First-principles data

Cu₂InGaSeS₃ (Cm); PBEsol; formation energy from the elements: -0.53 eV/atom